W7Ru [C2/m, No. 12] by DFT-r2SCAN → Ru-site bond length averaged over the 14 nearest neighbours 2.909 Å